Simulation summary

* skutterudite cobalt triarsenide [Im$\bar{3}$, #204], +3% shear strain between [001] and [110]: MACE-MPA-0 (machine-learned potential) strain energy per atom 3.180 meV per atom, τ 1.906 GPa
* In$_{2}$BiLaO$_{6}$ [P$\bar{3}$m1, #164], -2.4% biaxial strain in the (0001) plane: PET-OMat-S (machine-learned potential) strain energy per atom 10.57 meV per atom, average in-plane stress (σ$_{xx}$ + σ$_{yy}$)/2 (tensile > 0) -4.638 GPa
* SiGe [Ama2], -0.8% uniaxial strain along [100]: r2SCAN meta-GGA strain energy per atom 0.746 meV per atom, σ$_{uniaxial}$ (tensile > 0) -1.295 GPa
* CaSO4 [F-43m], -1% uniaxial strain along [111]: DFT (PBE) strain energy per atom 0.216 meV per atom, σ$_{uniaxial}$ (tensile > 0) -0.234 GPa
* Ti$_{3}$NbO$_{8}$ [Pmm2, #25], +4.5% shear strain between [010] and [100]: MACE-MPA-0 (machine-learned potential) strain energy per atom 2.683 meV per atom, τ 1.057 GPa
* SnGeSi2O8 [Imm2], +2.4% biaxial strain in the (100) plane, other dimensions held: DFT (PBEsol) (remark: doubtful) strain energy per atom 20.61 meV per atom
* GaInO$_{3}$ [Cm, #8], +1% uniaxial strain along [010]: DFT (PBE) strain energy per atom 0.610 meV per atom, σ$_{uniaxial}$ (tensile > 0) 1.691 GPa
* artroeite (H$_{2}$PbAlO$_{2}$F$_{3}$), +2.4% biaxial strain in the (001) plane, other dimensions held: CHGNet 0.3.0 (machine-learned potential) strain energy per atom 3.838 meV per atom, average in-plane stress (σ$_{xx}$ + σ$_{yy}$)/2 (tensile > 0) 1.978 GPa
* InGaN2 [P3m1], -0.5% uniaxial strain along [0001]: GFN1-xTB (tight binding) strain energy per atom 0.176 meV per atom, σ$_{uniaxial}$ (tensile > 0) -0.721 GPa
* Mn2NiCdSb2 [R3m], -1% biaxial strain in the (10-10) plane: MACE-MPA-0 (machine-learned potential) strain energy per atom 0.870 meV per atom, average in-plane stress (σ$_{xx}$ + σ$_{yy}$)/2 (tensile > 0) -0.637 GPa
* anosovite-type tritantalum pentanitride, -3% biaxial strain in the (001) plane, other dimensions held: PET-MAD-S 1.6+D3(BJ) (machine-learned potential) strain energy per atom 44.75 meV per atom, average in-plane stress (σ$_{xx}$ + σ$_{yy}$)/2 (tensile > 0) -20.24 GPa
* Ni$_{3}$Co$_{3}$FeMn [P$\bar{4}$m2, #115], +1.2% biaxial strain in the (001) plane: MEAM (force field) strain energy per atom 2.459 meV per atom, average in-plane stress (σ$_{xx}$ + σ$_{yy}$)/2 (tensile > 0) 2.847 GPa
* CdMgSTe [P3m1, #156], +3% biaxial strain in the (0001) plane: PET-OMAD-S (machine-learned potential) strain energy per atom 10.57 meV per atom, average in-plane stress (σ$_{xx}$ + σ$_{yy}$)/2 (tensile > 0) 1.909 GPa
* GeSi$_{2}$N$_{4}$ [R3m, #160], +2.4% biaxial strain in the (11-20) plane: DFT-LDA (remark: doubtful) strain energy per atom 21.09 meV per atom
* PtNiF$_{6}$ [R$\bar{3}$, #148], -0.75% biaxial strain in the (0001) plane: PET-OMat-S (machine-learned potential) strain energy per atom 0.193 meV per atom, average in-plane stress (σ$_{xx}$ + σ$_{yy}$)/2 (tensile > 0) -0.335 GPa
* cubic Rb3Bi [Fm-3m], +1.5% uniaxial strain along [111], other dimensions held: DFT-LDA strain energy per atom 0.980 meV per atom, σ$_{uniaxial}$ (tensile > 0) 0.455 GPa
* HgCdSe$_{2}$ [P3m1, #156], +1% biaxial strain in the (0001) plane, other dimensions held: r2SCAN meta-GGA strain energy per atom 1.805 meV per atom, average in-plane stress (σ$_{xx}$ + σ$_{yy}$)/2 (tensile > 0) 1.108 GPa
* HgInAlTe4 [I-4], +1.2% uniaxial strain along [110]: MACE-MPA-0 (machine-learned potential) strain energy per atom 0.555 meV per atom, σ$_{uniaxial}$ (tensile > 0) 0.412 GPa
* La2Au4GaSb [R-3m], +2.4% biaxial strain in the (10-10) plane: DFT (PBEsol) strain energy per atom 3.797 meV per atom, average in-plane stress (σ$_{xx}$ + σ$_{yy}$)/2 (tensile > 0) 1.255 GPa
* Ru3Ir5 [Amm2], +2.4% biaxial strain in the (001) plane: r2SCAN meta-GGA strain energy per atom 33.23 meV per atom, average in-plane stress (σ$_{xx}$ + σ$_{yy}$)/2 (tensile > 0) 15.41 GPa
* SnTiPb$_{2}$O$_{6}$ [I4mm, #107], -1.5% biaxial strain in the (001) plane, other dimensions held: MACE-MPA-0 (machine-learned potential) strain energy per atom 6.386 meV per atom, average in-plane stress (σ$_{xx}$ + σ$_{yy}$)/2 (tensile > 0) -5.282 GPa
* Si$_{6}$C [R3m, #160], -1.5% uniaxial strain along [11-20]: PET-OMat-S (machine-learned potential) strain energy per atom 1.865 meV per atom, σ$_{uniaxial}$ (tensile > 0) -2.219 GPa
* BO2N, sheet, +1% uniaxial strain in its plane, at right angles to a shortest lattice vector: SevenNet-0 (machine-learned potential) strain energy per atom 0.583 meV per atom, uniaxial stress (tension positive) 1.067 N/m
* CoTiSi [P$\bar{6}$2m, #189], +0.75% uniaxial strain along [0001]: PET-OMat-S (machine-learned potential) strain energy per atom 0.375 meV per atom, σ$_{uniaxial}$ (tensile > 0) 1.236 GPa